First-principles data

compound  case  functional  remark  result
amorphous MoO3 with 4.1 OH per nm² (a model of molybdenum's native oxide), carrying the product of O-H* + MoO2(acac)2 → O-MoO2(acac)* + Hacac  H2 adsorbed, 1.46 nm² cell, gas at 10 Pa  transition-state theory on optB88-vdW//r2SCAN+rVV10  not checked against measurements; one patch of a glass that a learned potential made; the precursor's own reaction is doubtful  log10 θ_mol,eq (fractional, non-reactive) at 250 °C -6.8
bare TiN(100) slab  MoO2Cl2 adsorbed on a full inhibitor layer of butylsilane (bound by SiH3(nBu) → SiC4H11* + ½ H2; 5.6 per nm²), at a gas pressure of 10 Pa, in a 1.78 nm² simulation cell  transition-state theory on r2SCAN+rVV10  not checked against measurements; it binds more strongly between the inhibitors; with estimated vibrations  log10 θ_mol,eq (fractional, non-reactive) at 400 °C -11.1